First-principles data

| compound | case | theory | remark | indium-115 quadrupolar coupling C_Q [MHz] | EFG tensor asymmetry |
|---|---|---|---|---|---|
| InGaZnO4 (amorphous, low density, 5.53 g/cm³) | In atom (bonded to 6 O at 2.05 to 2.42 Å), non-defective cell, melt-quench realization 8 | r2SCAN | such values missed their lab check, which had only other elements; a learned potential made the glass | -204 | 0.72 |